DFT results

Q: What does r²SCAN+rVV10 give for the reaction [C6H6N]* + Ru(chd)(CO)3 → [C6H6N]Ru(chd)(CO)2* + CO (Ru(chd)(CO)3 = tricarbonyl(1,3-cyclohexadiene)ruthenium) at a full inhibitor layer of aniline (bound by aniline → C6H6N* + ½ H2; 4.5 per nm²), less one molecule per cell, on bare (100) face of TiN (1.78 nm² cell) (remark: a spectator ligand has slipped on or left its metal; an unconfirmed saddle)?
A: The Bader charge on the reacting N atom in the transition state is -1.25 e, the Bader charge on the reacting Ru atom in the transition state is 0.86 e and the Bader charge on the reacting C atom in the transition state is 1.15 e.

Q: What does r²SCAN+rVV10 give for the reaction [C6H5N]H* + Ru(EtCp)2 → [C6H5N]Ru(EtCp)* + EtCpH (Ru(EtCp)2 = bis(ethylcyclopentadienyl)ruthenium) at a full inhibitor layer of aniline (bound by aniline → C6H6N* + ½ H2; 2.7 per nm²) on bare W(110) (1.48 nm² cell)?
A: The Bader charge on the reacting N atom in the transition state is -1.25 e, the Bader charge on the reacting H atom in the transition state is 0.20 e, the Bader charge on the reacting Ru atom in the transition state is 0.83 e and the Bader charge on the reacting C atom in the transition state is -0.09 e.

Q: What does r²SCAN+rVV10 give for the reaction [C2H6N]* + Ru(tmm)(CO)3 → [C2H6N]Ru(tmm)(CO)2* + CO (Ru(tmm)(CO)3 = tricarbonyl(trimethylenemethane)ruthenium) at a full inhibitor layer of (dimethylamino)trimethylsilane (bound by SiMe3(NMe2) → SiC3H9* + C2H6N*; 0.8 per nm²) on bare amorphous HfO2 (1.19 nm² cell) (remark: an unconfirmed saddle; one patch of a glass that a learned potential made)?
A: The Bader charge on the reacting N atom in the transition state is -1.23 e, the Bader charge on the reacting Ru atom in the transition state is 0.86 e and the Bader charge on the reacting C atom in the transition state is 1.18 e.